- CrPd₉Ag₂ (P4/mmm), Ti(Cr), 1 in 4: DFT (PBEsol) (remark: not the ground state) density of states N(E) averaged over approximately EF ± 0.4 eV 1.067 states/eV per atom, DOS spin polarization near EF 18.12 %, maximum local spin moment 2.799 μB
- cadmium diarsenide (I4₁22), vanadium replacing Cd, 1 in 16: DFT (PBEsol) ΔE_sub 1.42 eV
- Sr5Ga2Al3Sn (P-6m2), neutral Ga-on-Al antisite, 33-atom cell, from the pure elements: DFT (PBEsol) formation energy -0.22 eV
- Zn₂CdIn₃P₃Se₃ (Cm): DFT (PBEsol) (remark: doubtful) mean clamped-ion dielectric constant 10.12, static refractive index n(0) averaged over directions 3.181
- Hf₂TiMo₃N₆ (P1): DFT (r2SCAN) density of states N(E) averaged over approximately EF ± 0.4 eV 0.294 states/eV per atom
- HgPbO₃ (R3̄), neutral Hᵢ, 40-atom cell: DFT (r2SCAN) largest atomic shift in the host crystal 0.306 Å
- TiTa2Nb3C3 (R3), neutral N interstitial, 36-atom cell: HISS density of states N(E) averaged over approximately EF ± 0.4 eV 0.269 states/eV per atom
- IrPd2Te6 (P-31m), (10-10) surface, 6.2 Å film: DFT-LDA density of states N(E) averaged over approximately EF ± 0.2 eV 0.819 states/eV per atom
- CsLiCd₃O₄(010) surface (Cm), 5.6 Å film: DFT (r2SCAN) electron affinity χ 3.29 eV
- SrPt₂In₂(110) surface (C2/m), 12.1 Å film: MACE-MPA-0 (machine-learned potential) surface energy γ 0.76 J m⁻²
- Ba₃In₂Bi₄, (010) film, about 7 Å thick (on the ordered crystal's own axes): DFT (PBEsol) cell parameter a 8.160 Å, unit-cell parameter b 16.89 Å, average nearest-neighbor distance ⟨dNN⟩ 3.121 Å, geometric thickness (center to center of the outermost atoms) 5.410 Å
- Au₆Sn₂Bi(001) surface (C2/c), 7.0 Å film: hybrid DFT (HSE06) density of states N(E) averaged over approximately EF ± 0.2 eV 0.264 states/eV per atom
- NbV4Fe5 (P4/mmm), (110) surface, 4.0 Å film: WC (remark: doubtful) magnetic moment per atom 0.13 Bohr magnetons per atom
- Ir2Co3Ag (P3m1), (11-20) surface, 4.0 Å film: DFT (PBEsol) surface energy γ 2.57 J m⁻²
- TaNiSi (R3̄m): hybrid DFT (HSE06) density of states N(E) averaged over approximately EF ± 0.2 eV 0.392 states/eV per atom
- MgFeAlO₄ (Imma): DFT (PBEsol) (remark: not the ground state) modulus of rigidity (Hill average) 87.44 GPa, VRH Young's modulus 226.7 GPa, maximum local spin moment 3.719 μB, VRH Poisson's ratio 0.296, longitudinal wave velocity of the polycrystalline aggregate 8.575 km s⁻¹, polycrystalline transverse sound velocity 4.615 km s⁻¹